amorphous InGaZnO4 (a-InGaZnO4), O atom (bonded to 1 In, 1 Ga and 2 Zn; 3.21 Å from the defect) at an O vacancy (charge 0; the missing O was bonded to 2 Ga and 2 Zn; nearest metals Ga at 1.4 Å, Zn at 1.6 Å, Zn at 2.3 Å, Ga at 2.4 Å and Zn at 3.5 Å) / r²SCAN (remark: not checked against measurements; a learned potential made the glass; with the core hole its sign may differ) / initial-state ΔBE(O 1s) vs. the O mean in the defect-free film 0.35 eV / initial-state O 1s core-level shift (CLS) from the same atom's binding energy in the pristine structure -0.23 eV